Simulation summary

AlGaIn2O6 (No. 146), -1.5% [11-20] uniaxial strain / DFT (PBEsol) / volume: 10.6 Å³/atom